| formula | case | method | result |
|---|---|---|---|
| one hafnium atom incorporated on the titanium sublattice of TiSi at 0.4 Å below the Si/Ti-terminated (210) face | lattice parameters b < c < a | rev-vdW-DF2 | vertical position of Hf above the clean surface's outermost atoms -0.29 Å; shift of Hf from its lattice site 0.13 Å; distance between Hf and the closest Si atom 2.59 Å; distance between Hf and the closest Ti atom 3.12 Å; net Bader charge of Hf 1.17 e; maximum relaxation distance of any host atom 0.10 Å |
| substitutional Hf replacing one Ti atom at a depth of 2.2 Å beneath the TiN(100) surface | - | rev-vdW-DF2 | vertical position of Hf above the clean surface's outermost atoms -2.17 Å; shift of Hf from its lattice site 0.03 Å; distance between Hf and the closest N atom 2.16 Å; distance between Hf and the closest Ti atom 2.96 Å; net Bader charge of Hf 1.90 e; maximum relaxation distance of any host atom 0.06 Å |